Simulation summary

formula, symmetry, method, result
HfTiAsP, P-6m2, DFT (r2SCAN), number of electrons in occupied 5d states per Hf atom 3.2; number of electrons in occupied 3d states per Ti atom 3.0; mean energy of the filled titanium 3d states measured from the Fermi level -2.53 eV; number of electrons in occupied 4s states per As atom 1.6; mean energy of the filled arsenic 4s states measured from the Fermi level -11.44 eV; number of electrons in occupied 4p states per As atom 3.8
AsInLi, "P-3m1, #164", DFT (r2SCAN), number of electrons in occupied 5s states per In atom 1.1; In 5s-band center vs. VBM (occupied states) -6.08 eV; number of electrons in occupied 5p states per In atom 1.7; number of electrons in occupied 4s states per As atom 1.6; As 4s-band center vs. VBM (occupied states) -11.17 eV; number of electrons in occupied 4p states per As atom 4.2
CuK2Rb3Sb2, "R-3m, #166", r2SCAN+rVV10, number of electrons in occupied 5s states per Sb atom 1.7; Sb 5s-band center vs. VBM (occupied states) -7.96 eV; number of electrons in occupied 5p states per Sb atom 4.7; Sb 5p-band center vs. VBM (occupied states) -0.94 eV
As3PSc8Te4, "R-3m, #166", DFT (r2SCAN), number of electrons in occupied 3p states per P atom 4.1; mean energy of the filled phosphorus 3p states measured from the Fermi level -3.60 eV; number of electrons in occupied 5s states per Te atom 1.7; mean energy of the filled tellurium 5s states measured from the Fermi level -12.32 eV; number of electrons in occupied 5p states per Te atom 4.7; mean energy of the filled tellurium 5p states measured from the Fermi level -3.94 eV
Ba3C5F2La2O15, "C2/m, #12", DFT (r2SCAN), number of electrons in occupied 5p states per Ba atom 6.0; Ba 5p-band center vs. VBM (occupied states) -10.82 eV; number of electrons in occupied 5d states per La atom 1.1; La 5d-band center vs. VBM (occupied states) -4.05 eV; number of electrons in occupied 4f states per La atom 0.2; La 4f-band center vs. VBM (occupied states) -2.70 eV
Al2Pt9Zn, "P4/mmm, #123", DFT (r2SCAN), number of electrons in occupied 5d states per Pt atom 9.0; mean energy of the filled platinum 5d states measured from the Fermi level -3.53 eV; number of electrons in occupied 3d states per Zn atom 10; mean energy of the filled zinc 3d states measured from the Fermi level -7.08 eV; number of electrons in occupied 3p states per Al atom 2.1; mean energy of the filled aluminum 3p states measured from the Fermi level -5.05 eV
GaRu6V5, "Cmmm, #65", DFT (r2SCAN), number of electrons in occupied 4p states per Ga atom 2.4; mean energy of the filled gallium 4p states measured from the Fermi level -4.22 eV
Ga2Pt2Y, "I4/mmm, #139", DFT (r2SCAN), number of electrons in occupied 4d states per Y atom 1.8; mean energy of the filled yttrium 4d states measured from the Fermi level -2.89 eV; number of electrons in occupied 5d states per Pt atom 9.0; mean energy of the filled platinum 5d states measured from the Fermi level -3.82 eV; number of electrons in occupied 4s states per Ga atom 1.1; mean energy of the filled gallium 4s states measured from the Fermi level -7.21 eV
Ni(IO3)2, P21, DFT (r2SCAN), number of electrons in occupied 3d states per Ni atom 8.2; Ni 3d-band center vs. VBM (occupied states) -1.32 eV; number of electrons in occupied 5p states per I atom 2.2; I 5p-band center vs. VBM (occupied states) -5.75 eV; number of electrons in occupied 2p states per O atom 4.9; O 2p-band center vs. VBM (occupied states) -3.22 eV
Cl4CuO12Pb5Se4, "C2/c, #15", DFT (r2SCAN), number of electrons in occupied 6s states per Pb atom 1.9; Pb 6s-band center vs. VBM (occupied states) -5.84 eV; number of electrons in occupied 6p states per Pb atom 0.9; Pb 6p-band center vs. VBM (occupied states) -3.39 eV; number of electrons in occupied 3d states per Cu atom 9.2; Cu 3d-band center vs. VBM (occupied states) -2.18 eV
O4SbY, "P-1, #2", DFT (r2SCAN), number of electrons in occupied 2p states per O atom 5.0; O 2p-band center vs. VBM (occupied states) -1.96 eV
Ir6MoTi5, "Immm, #71", DFT (r2SCAN), number of electrons in occupied 3d states per Ti atom 2.8; mean energy of the filled titanium 3d states measured from the Fermi level -2.76 eV; number of electrons in occupied 4d states per Mo atom 5.3; mean energy of the filled molybdenum 4d states measured from the Fermi level -2.48 eV; number of electrons in occupied 5d states per Ir atom 7.9; mean energy of the filled iridium 5d states measured from the Fermi level -3.48 eV
CuF6GaSr, "C2, #5", DFT (r2SCAN), number of electrons in occupied 3d states per Cu atom 9.9; Cu 3d-band center vs. VBM (occupied states) -0.57 eV; number of electrons in occupied 4s states per Ga atom 0.4; Ga 4s-band center vs. VBM (occupied states) -9.74 eV; number of electrons in occupied 4p states per Ga atom 0.6; Ga 4p-band center vs. VBM (occupied states) -7.92 eV
Zr2Zn2Al, P4/mbm, DFT (r2SCAN), number of electrons in occupied 4d states per Zr atom 3.3; mean energy of the filled zirconium 4d states measured from the Fermi level -1.82 eV; number of electrons in occupied 3d states per Zn atom 9.9; mean energy of the filled zinc 3d states measured from the Fermi level -7.54 eV; number of electrons in occupied 3p states per Al atom 2.9; mean energy of the filled aluminum 3p states measured from the Fermi level -2.76 eV
Fe3Mn2O24P6V, "R3, #146", r2SCAN+U, number of electrons in occupied 3p states per P atom 1.0; P 3p-band center vs. VBM (occupied states) -5.78 eV; number of electrons in occupied 2p states per O atom 5.1; O 2p-band center vs. VBM (occupied states) -3.61 eV
C13H15N3O2S, "P-1, #2", r2SCAN+rVV10, number of electrons in occupied 2p states per C atom 2.9; C 2p-band center vs. VBM (occupied states) -4.45 eV; number of electrons in occupied 1s states per H atom 0.7; H 1s-band center vs. VBM (occupied states) -5.04 eV; number of electrons in occupied 2p states per O atom 4.8; O 2p-band center vs. VBM (occupied states) -3.11 eV